Computed values

Formula & Symmetry & Functional & Interband ε2 (0.5 eV) & Interband ε2 (0.75 eV) & Interband ε2 (1 eV) & Interband ε2 (1.25 eV) & Interband ε2 (1.5 eV) & Interband ε2 (2 eV) \\
\hline
intermetallic BaYAu & P4/nmm, No. 129 & r²SCAN & 32 & 16 & 12 & 20 & 25 & 9.8 \\